We ran rev-vdW-DF2 on r2SCAN+rVV10 geometries on Ru single atom + V_Se(top) + V_Se(bottom), nearest pair, in free-standing 1T-PtSe2 monolayer (remark: the same calculation in r2SCAN+rVV10 missed its lab check) and found that its transition-state energy relative to the isolated atom, for passage through the sheet is -4.16 eV and its energy at the top of the pass-through path measured from the adatom state on the pristine monolayer is -0.64 eV.
When one V atom on free-standing monolayer 1T-HfSe2 with two Se vacancies, one in each face and as close as they can be is calculated with RPBE on r2SCAN+rVV10 geometries (remark: the same calculation in r2SCAN+rVV10 missed its lab check; the top is a crossing of two electronic states; the empty opening is metastable), the transition-state energy relative to the isolated atom, for passage through the sheet is -2.34 eV and the energy at the top of the pass-through path measured from the adatom state on the pristine monolayer is 0.66 eV.
When one Nb atom on freestanding graphene with a single C vacancy surrounded by 3 substitutional N atoms in place of its rim atoms is calculated with HSE06+rVV10 on r2SCAN+rVV10 geometries (remark: the same calculation in r2SCAN+rVV10 missed its lab check; the saddle is unconfirmed), the transition-state energy relative to the isolated atom, for passage through the sheet is -3.15 eV and the energy at the top of the pass-through path measured from the adatom state on the pristine monolayer is -1.95 eV.
When Hf single atom + V_S(top) + V_S(bottom), nearest pair, in free-standing 1T-PtS2 monolayer is calculated with HSE06+rVV10 on r2SCAN+rVV10 geometries (remark: the same calculation in r2SCAN+rVV10 missed its lab check; may not be converged; the empty opening is metastable), the transition-state energy relative to the isolated atom, for passage through the sheet is -7.87 eV and the energy at the top of the pass-through path measured from the adatom state on the pristine monolayer is -1.96 eV.
We ran RPBE on r2SCAN+rVV10 geometries on one Mo atom on free-standing monolayer 1H-MoS2 with Nb in place of one Mo (remark: the same calculation in r2SCAN+rVV10 missed its lab check) and found that its transition-state energy relative to the isolated atom, for passage through the sheet is 0.60 eV and its energy at the top of the pass-through path measured from the adatom state on the pristine monolayer is 1.42 eV.
When one Na atom on free-standing monolayer 1H-WS2 with a vacancy of one W and all its six S neighbours is calculated with RPBE on r2SCAN+rVV10 geometries (remark: the same calculation in r2SCAN+rVV10 missed its lab check; may not be converged; the empty opening is metastable), the transition-state energy relative to the isolated atom, for passage through the sheet is -2.37 eV and the energy at the top of the pass-through path measured from the adatom state on the pristine monolayer is -1.96 eV.
We ran rev-vdW-DF2 on r2SCAN+rVV10 geometries on single Cr atom on freestanding pristine monolayer MoTe2 in the 1H phase (remark: the same calculation in r2SCAN+rVV10 missed its lab check; the top is a crossing of two electronic states) and found that its transition-state energy relative to the isolated atom, for passage through the sheet is 0.16 eV.
We ran HSE06+rVV10 on r2SCAN+rVV10 geometries on one Cu atom on free-standing monolayer 1T-PtSe2 with one Se vacancy in the upper face (remark: the same calculation in r2SCAN+rVV10 missed its lab check; the highest hop lies on one face, not in the crossing) and found that its transition-state energy relative to the isolated atom, for passage through the sheet is -1.73 eV and its energy at the top of the pass-through path measured from the adatom state on the pristine monolayer is -0.01 eV.
We ran r2SCAN+rVV10 on single Hf atom on free-standing ML 1H-MoS2 with a pair of nearest-neighbour vacant S columns (remark: this method missed its lab check) and found that its transition-state energy relative to the isolated atom, for passage through the sheet is -4.78 eV, its energy of the penetration transition state referenced to bulk Hf is 1.90 eV and its energy at the top of the pass-through path measured from the adatom state on the pristine monolayer is -1.99 eV.
When one Ca atom on an ideal, vacancy-free InSe ML membrane (freestanding) is calculated with RPBE on r2SCAN+rVV10 geometries (remark: the same calculation in r2SCAN+rVV10 missed its lab check; may not be converged), the transition-state energy relative to the isolated atom, for passage through the sheet is 0.09 eV.
When one Hf atom on an ideal, vacancy-free InSe ML membrane (freestanding) is calculated with r2SCAN+rVV10 (remark: this method missed its lab check; the atom pulls one of the sheet's from its place), the transition-state energy relative to the isolated atom, for passage through the sheet is -3.38 eV and the energy of the penetration transition state referenced to bulk Hf is 3.31 eV.
When one Re atom on free-standing monolayer 1H-MoS2 with a 21.8° tilt boundary of pentagons and heptagons, with Mo-Mo bonds is calculated with RPBE on r2SCAN+rVV10 geometries (remark: the same calculation in r2SCAN+rVV10 missed its lab check; the saddle is unconfirmed; a second code binds it more weakly), the transition-state energy relative to the isolated atom, for passage through the sheet is -4.32 eV.
We ran rev-vdW-DF2 on r2SCAN+rVV10 geometries on an isolated Cl atom on a suspended pristine bilayer of hexagonal SiO2 (remark: r2SCAN+rVV10 missed the one such barrier measured; partly strain, at r2SCAN+rVV10's lattice constant) and found that its energy of the penetration transition state with respect to the isolated atom is 0.36 eV and its energy relative to ½ Cl2 (at the transition state for passing through) is 1.77 eV.
We ran HSE06+rVV10 on r2SCAN+rVV10 geometries on one Re atom on free-standing nanoporous graphene with a F-terminated one-ring pore (6 C atoms removed, 6 rim atoms each bonded to one F) (remark: the same calculation in r2SCAN+rVV10 missed its lab check; a second code binds it more weakly) and found that its transition-state energy relative to the isolated atom, for passage through the sheet is 0.89 eV.
We ran RPBE on r2SCAN+rVV10 geometries on single Ti atom on freestanding pristine monolayer WS2 in the 1H phase (remark: the same calculation in r2SCAN+rVV10 missed its lab check) and found that its transition-state energy relative to the isolated atom, for passage through the sheet is 1.73 eV.
We ran RPBE on r2SCAN+rVV10 geometries on an isolated Ag atom on free-standing Stone-Wales-defected graphene (remark: the same calculation in r2SCAN+rVV10 missed its lab check; the atom heals the defect) and found that its transition-state energy relative to the isolated atom, for passage through the sheet is 6.07 eV and its energy at the top of the pass-through path measured from the adatom state on the pristine monolayer is 5.82 eV.
When one Ti adatom on free-standing monolayer 1T-PtSe2 with one Pt vacancy is calculated with rev-vdW-DF2 on r2SCAN+rVV10 geometries (remark: the same calculation in r2SCAN+rVV10 missed its lab check; may not be converged; the atom pulls one of the sheet's from its place), the transition-state energy relative to the isolated atom, for passage through the sheet is -5.52 eV.
We ran HSE06+rVV10 on r2SCAN+rVV10 geometries on Ti adatom on free-standing 1L 1H-MoSe2 with a MoSe6 nanopore (one Mo and all six Se bonded to it absent) (remark: the same calculation in r2SCAN+rVV10 missed its lab check; may not be converged; the empty opening is metastable) and found that its transition-state energy relative to the isolated atom, for passage through the sheet is -5.85 eV and its energy at the top of the pass-through path measured from the adatom state on the pristine monolayer is -3.99 eV.
When one Ru adatom on free-standing monolayer h-BN with a four-atom hole (one N and its three neighbours) whose 6 rim atoms are replaced by O is calculated with r2SCAN+rVV10 (remark: this method missed its lab check; the top is a crossing of two electronic states), the transition-state energy relative to the isolated atom, for passage through the sheet is 0.02 eV, the energy of the penetration transition state referenced to bulk Ru is 6.69 eV and the energy at the top of the pass-through path measured from the adatom state on the pristine monolayer is 0.91 eV.
When single Re atom on freestanding monolayer 1H-TaS2 with a V_Ta defect is calculated with RPBE on rev-vdW-DF2 geometries (remark: the same calculation in r2SCAN+rVV10 missed its lab check; the top is a crossing of two electronic states; a second code binds it more weakly), the transition-state energy relative to the isolated atom, for passage through the sheet is -5.91 eV.
We ran rev-vdW-DF2 on r2SCAN+rVV10 geometries on single Al adatom on a free-standing pristine 1T-HfSe2 monolayer (remark: the same calculation in r2SCAN+rVV10 missed its lab check; may not be converged) and found that its transition-state energy relative to the isolated atom, for passage through the sheet is 0.15 eV.
We ran rev-vdW-DF2 on r2SCAN+rVV10 geometries on single Cu adatom on a free-standing pristine 1T-HfS2 monolayer (remark: the same calculation in r2SCAN+rVV10 missed its lab check; may not be converged) and found that its transition-state energy relative to the isolated atom, for passage through the sheet is -0.07 eV.
When one Zr atom on free-standing pristine monolayer 1H-MoS2 is calculated with r2SCAN+rVV10 (remark: this method missed its lab check), the transition-state energy relative to the isolated atom, for passage through the sheet is -0.33 eV and the energy of the penetration transition state referenced to bulk Zr is 5.63 eV.